Simulation summary

Within CCSD(T)//ωB97X-D3(BJ), the electron-attachment-induced cleavage of vapor-phase CFBr₃ into neutral CBr₃ and the atomic fluorine anion (remark: not checked against measurements) is found to have a thermochemical reaction threshold ΔE(0 K) of 1.06 eV.
Within PBE0-D3(BJ)//ωB97X-D3(BJ), the gas-phase dissociative ionization e⁻ + InMe(NEtMe) → In(NEtMe)⁺ + CH3 + 2 e⁻ (remark: not checked against measurements) is found to have a thermochemical reaction threshold ΔE(0 K) of 7.49 eV.
Within r2SCAN-D4//ωB97X-D3(BJ), the gas-phase ion-pair formation e⁻ + Ir(O)H → IrH⁺ + O⁻ + e⁻ (remark: not checked against measurements) is found to have a thermochemical reaction threshold ΔE(0 K) of 12.48 eV.
the gas-phase dissociative electron attachment e⁻ + Cu(acac)(CNMe) → Cu(acac)⁻ + CNMe (CNMe: methyl isocyanide, acac: acetylacetonato) was studied in PBE0-D3(BJ)//ωB97X-D3(BJ) (remark: not checked against measurements), where its thermochemical reaction threshold ΔE(0 K) equals 1.45 eV.